Computed values

4H-SiC [P63mc], vacancy of Si next to a vacancy of Si, on the quasi-cubic site of Si and the quasi-cubic site of Si, net spin 2 μB at charge 0 and 3 μB at charge -1 by HSE06 (remark: the same atoms are lower as another defect; the spin is unsure; may be a broken-symmetry spin state; other motions may carry the capture; such barriers missed their lab check, and real ones can be far lower) → Marcus capture barrier (electron capture at charge 0) 0.73 eV
alpha-quartz SiO2 [P3221], interstitial Fe, net spin 4 μB at charge +2 and 3 μB at charge +1 by HSE06 (remark: the carrier changes its orbital on the way; a real capture probably passes through an excited state; one vibration describes it poorly; such barriers missed their lab check, and real ones can be far lower) → Marcus capture barrier (electron capture at charge +2) 1.99 eV, Marcus capture barrier (hole capture at charge +1) 1.46 eV
alpha-aluminium oxide, interstitial Ir atom, net spin 0 μB at charge -1 and 1 μB at charge -2 by DD-r2SCAN (remark: the same atoms are lower as another defect; one vibration describes it poorly; from an extrapolated curve; such barriers missed their lab check, and real ones can be far lower) → Marcus capture barrier (electron capture at charge -1) 0.05 eV
wurtzite gallium(III) nitride [P6₃mc, #186], vacancy–Si defect pair (v_N–Si_Ga), net spin 1 μB at charge +3 and 0 μB at charge +2, in a metastable form at charge +3 by HSE06 (remark: one charge is never the lowest (negative U); the pair isn't bound at some charges; such barriers missed their lab check, and real ones can be far lower) → Marcus capture barrier (electron capture at charge +3) 1.38 eV, classical capture barrier from the configuration-coordinate curves (hole capture at charge +2) 0.19 eV, Marcus capture barrier (hole capture at charge +2) 0.18 eV